First-principles data

formula & space group & functional & result & experimental value \\
\hline
cubic CeLiCs$_{2}$Br$_{6}$ & Fm$\bar{3}$m, #225 & r²SCAN & density 4.14 g/cm³; energy above competing phases -2 meV/atom; cohesive energy 3.58 eV/atom & - \\
tetragonal bismuth oxyselenide & I4/mmm, #139 & r²SCAN+rVV10 & density 9.55 g/cm³; energy above competing phases -69 meV/atom; cohesive energy 3.78 eV/atom & - \\
hexagonal PtLuSi & P$\bar{6}$2m, #189 & PBE & density 12.52 g/cm³; energy above competing phases 75 meV/atom; cohesive energy 5.85 eV/atom; states at Fermi level 0.41 per eV per atom & - \\
cesium indium iodide (CsInI2) & Fm-3m & r²SCAN+rVV10 & density 5.04 g/cm³; cohesive energy 2.69 eV/atom & - \\
orthorhombic OsMoU$_{2}$C$_{4}$ & Pmn2$_{1}$, #31 & r²SCAN & density 13.46 g/cm³; energy above competing phases 67 meV/atom; cohesive energy 7.11 eV/atom; states at Fermi level 0.63 per eV per atom & - \\
tetragonal YC2 & I4/mmm & r²SCAN & density 4.49 g/cm³; cohesive energy 6.81 eV/atom; states at Fermi level 0.25 per eV per atom & density 4.53 g/cm³ (tetragonal), cohesive energy 6.81 eV per atom (tetragonal, atomization energy from thermochemical data at 298 K) \\
monoclinic Cr$_{2}$NCl$_{3}$ & P2$_{1}$/m, #11 & r²SCAN+U & density 3.62 g/cm³; energy above competing phases 235 meV/atom & - \\
tetragonal V$_{2}$MgO$_{4}$ & I4$_{1}$/amd, #141 & r²SCAN & density 4.31 g/cm³; energy above competing phases 6 meV/atom & V2MgO4 (magnesiocoulsonite, Fd-3m): density 4.31 g/cm³ \\
L21 GaCoTi$_{2}$ & - & r²SCAN & density 6.41 g/cm³; energy above competing phases 36 meV/atom; cohesive energy 4.68 eV/atom; states at Fermi level 0.19 per eV per atom & - \\
triclinic Ga$_{2}$Pd$_{7}$ & P$\bar{1}$, #2 & PBE & density 10.77 g/cm³; energy above competing phases 24 meV/atom; cohesive energy 3.89 eV/atom; states at Fermi level 0.45 per eV per atom & - \\
KTe & P63/mmc & r²SCAN & density 3.29 g/cm³; energy above competing phases -13 meV/atom; cohesive energy 2.58 eV/atom & - \\
Cs2LiAlF6 & P-3m1 & PBE & density 3.88 g/cm³; energy above competing phases -11 meV/atom; cohesive energy 4.52 eV/atom & - \\
Heusler AlNbRu$_{2}$ & - & r²SCAN & density 9.18 g/cm³; cohesive energy 6.40 eV/atom; states at Fermi level 0.035 per eV per atom & - \\
NaRuO2 & C2/m & r²SCAN & density 6.02 g/cm³; energy above competing phases 55 meV/atom; cohesive energy 4.57 eV/atom; states at Fermi level 0.11 per eV per atom & - \\
γ2-Al$_{8}$Mn$_{5}$ & R3m, #160 & r²SCAN & density 4.39 g/cm³; energy above competing phases 42 meV/atom; cohesive energy 3.70 eV/atom; states at Fermi level 0.39 per eV per atom & - \\
tetragonal potassium chromium trifluoride & I4/mcm, #140 & PBE & density 3.19 g/cm³; energy above competing phases 116 meV/atom; cohesive energy 4.18 eV/atom & - \\
Ba2InPaO6 & Fm-3m & r²SCAN & density 7.39 g/cm³; energy above competing phases -54 meV/atom; cohesive energy 6.13 eV/atom & - \\
tetragonal Pd$_{2}$RbCsF$_{6}$ & P4/mmm, #123 & r²SCAN+rVV10 & density 5.66 g/cm³; energy above competing phases -2 meV/atom; cohesive energy 3.76 eV/atom & - \\
chalcopyrite copper gallium diselenide & - & PBE & density 5.34 g/cm³; energy above competing phases -57 meV/atom; cohesive energy 3.33 eV/atom; states at Fermi level 0.00 per eV per atom & density 5.56 g/cm³ (chalcopyrite), cohesive energy 3.456 eV per atom (heat of atomization) \\
Rb2Mn5O10 & C2/m & r²SCAN & density 5.06 g/cm³; energy above competing phases 17 meV/atom; cohesive energy 4.76 eV/atom & - \\
LaTe & Pm-3m & r²SCAN+rVV10 & density 7.26 g/cm³; energy above competing phases 117 meV/atom; cohesive energy 5.09 eV/atom; states at Fermi level 0.41 per eV per atom & LaTe (cubic, Fm-3m): density 6.68 g/cm³ (theoretical density) \\
Ag2FeO3 & C2/m & r²SCAN+U & density 6.78 g/cm³; energy above competing phases 40 meV/atom & - \\
Rb3Mn4CuP4 & Amm2 & r²SCAN & density 4.17 g/cm³; energy above competing phases 57 meV/atom; cohesive energy 3.26 eV/atom & - \\
trigonal Co$_{2}$Mn & P$\bar{3}$m1, #164 & r²SCAN & density 8.22 g/cm³; energy above competing phases -32 meV/atom; cohesive energy 4.37 eV/atom; states at Fermi level 0.18 per eV per atom & - \\